With revPBE, we obtain for As substituting for S (site 1 of 3) in ZnS (R3m) (1 in 12) (remark: doubtful: the moment doesn't fit the electron count, so bands are partly filled on this k-mesh) a net spin moment of the cell of 0.556 μB and a largest spin moment on one atom of 0.120 μB. With HSE06, we obtain for a Cl dopant on an O site (6-fold site) in MgNa6O4 (#186) (on 1 of 16 sublattice sites) (remark: doubtful) a net spin moment of the cell of 0.500 μB and a largest spin moment on one atom of 0.010 μB. With PBE, we obtain for Se substituting for Cl in α-BeCl2 (Ibam) (25% Se) a net spin moment of the cell of 1 μB and a largest spin moment on one atom of 0.531 μB. Calculations on an Er dopant on an Al site in layered hexagonal AlN (#194) (on 1 of 16 sublattice sites) with PBE yield a net spin moment of the cell of 3 μB and a largest spin moment on one atom of 2.849 μB. With r2SCAN+rVV10, we obtain for a Ge dopant on an Al site in AlGaIn2SSe3 (#156) (on 1 of 4 sublattice sites) (remark: doubtful: the moment doesn't fit the electron count, so bands are partly filled on this k-mesh) a net spin moment of the cell of 0.556 μB and a largest spin moment on one atom of 0.103 μB. With r2SCAN, we obtain for a N dopant on a S site (site 1 of 5) in ordered Mg0.4Zn0.6S (#8) (on 1 of 15 sublattice sites) (remark: doubtful: the moment doesn't fit the electron count, so bands are partly filled on this k-mesh) a net spin moment of the cell of 0.675 μB and a largest spin moment on one atom of 0.253 μB. With PBE, we obtain for a neutral Ni monovacancy in L12 NiPt3 (#221) (supercell of 32 atoms) (remark: doubtful) a net spin moment of the cell of 1.117 μB. With PBE+D3, we obtain for a neutral Lu monovacancy in F4KLu (#166) (supercell of 24 atoms) a net spin moment of the cell of 1 μB and a largest spin moment on one atom of 0.581 μB. Calculations on a Sb dopant on a Ti site in O4SnTi (#216) (on 1 of 4 sublattice sites) with PBEsol yield a net spin moment of the cell of 0.999 μB and a largest spin moment on one atom of 0.183 μB. Calculations on N substituting for O (4-fold site) in InAlO3 (R32) (16.7% N) with PBE yield a net spin moment of the cell of 1 μB. With revPBE+D3(BJ), we obtain for a neutral Al monovacancy (next to 1 Al and 3 S) in a sheet of ordered AlSe0.5S0.5 (supercell of 36 atoms) a net spin moment of the cell of 1 μB and a largest spin moment on one atom of 0.096 μB. Calculations on an As dopant on a Se site (site 1 of 3) in GaIn3Se3Te (#156) (on 1 of 12 sublattice sites) with r2SCAN+D3(BJ) (remark: doubtful: the moment doesn't fit the electron count, so bands are partly filled on this k-mesh) yield a net spin moment of the cell of 0.780 μB and a largest spin moment on one atom of 0.094 μB. With PBEsol, we obtain for a neutral Al monovacancy in Al2B2O7Sr (#155) (supercell of 36 atoms) a net spin moment of the cell of 3 μB and a largest spin moment on one atom of 0.657 μB. Calculations on a Bi dopant on a Zn site (next to 4 S) in ordered ZnS0.6Se0.4 (#119) (on 1 of 25 sublattice sites) with PBEsol+D3(BJ) (remark: doubtful: the moment doesn't fit the electron count, so bands are partly filled on this k-mesh) yield a net spin moment of the cell of 0.751 μB and a largest spin moment on one atom of 0.397 μB. With revTPSS, we obtain for N substituting for O (next to 2 Mg and 2 Zn) in MgZn2O3 (Cmc21) (16.7% N) a net spin moment of the cell of 1 μB and a largest spin moment on one atom of 0.464 μB. With r2SCAN, we obtain for a neutral Al vacancy (site 3 of 4) in InAl4Sb5 (P1) (30-atom cell) (remark: doubtful) a net spin moment of the cell of 1 μB.